Computed values

| Formula | Space group | Theory | Density of electronic states g(E) within roughly 0.2 eV on either side of the Fermi level [states/eV per atom] | Average v_F [10⁵ m/s] |
|---|---|---|---|---|
| NbSiC2 | P3m1 | AM05 | 0.595 | 2.999 |